DFT results

| Crystal | Space group | System | Method | Remark | Result |
|---|---|---|---|---|---|
| GdCuCd | No. 189 | (10-10)-oriented surface, 12.8 Å film | HSE06 hybrid DFT | - | theoretical band gap Eg 0.00 eV |
| ZrGe2Si3N8 | No. 44 | neutral vacant Ge site (Va(Ge)), 28-atom cell | r2SCAN meta-GGA | - | net spin magnetisation per cell 2 Bohr magnetons; maximum local spin moment 0.538 Bohr magnetons |
| Sr2O5I | No. 5 | (001)-oriented surface, 5.6 Å film | BEEF-vdW | - | near-Fermi-level density of states (DOS, window half-width ≈ 0.2 eV) 0.569 states/eV per atom |
| Al2PAs | No. 156 | neutral As interstitial (As(i)), 64-atom cell | r2SCAN meta-GGA | doubtful | net spin magnetisation per cell 0.111 Bohr magnetons; maximum local spin moment 0.020 Bohr magnetons |
| Sr2PdSn3 | No. 69 | Li-for-Pd substitution (Li(Pd)), 1 in 4 | N12 | - | near-Fermi-level density of states (DOS, window half-width ≈ 0.4 eV) 0.452 states/eV per atom |
| Mo3VS2Se6 | Pm | - | r2SCAN+D3(BJ) | - | near-Fermi-level density of states (DOS, window half-width ≈ 0.4 eV) 0.288 states/eV per atom |
| Hf2TiSe4Te2 | Cm | - | rVV10 | - | mean atomic volume 26.8 Å³/atom |
| fcc Cu | - | substitutional Sb (Sb(Cu)), 1 in 27 | DFT (PBEsol) | doubtful | near-Fermi-level density of states (DOS, window half-width ≈ 0.4 eV) 0.325 states/eV per atom |
| Sn3Ge3Si2C4 | P1 | - | r2SCAN meta-GGA | - | density 5.526 g/cm^3; average nearest-neighbor distance ⟨dNN⟩ 1.913 Å; lattice constant a 6.204 Å; b 6.271 Å; c-axis length 6.391 Å; mean Ge NN distance 2.060 Å |
| B4PAs2Sb | No. 8 | (010)-oriented surface, 5.1 Å film | HISS+SOC | - | theoretical band gap Eg 0.28 eV |
| MgSc2TaN4 | P2/m | neutral Sc vacancy (site 2 of 2), 32-atom cell, from the pure elements | PET-OMAD-S (machine-learned potential) | - | defect formation enthalpy ΔHf 5.69 eV |
| W2V2S7Se | No. 8 | neutral vacant W site (Va(W)) (next to 5 S and 1 Se), 24-atom cell | DFT-LDA | - | near-Fermi-level density of states (DOS, window half-width ≈ 0.4 eV) 0.548 states/eV per atom; spin polarization P close to the Fermi level -2.87 %; net spin magnetisation per cell 1.386 Bohr magnetons; maximum local spin moment 0.329 Bohr magnetons |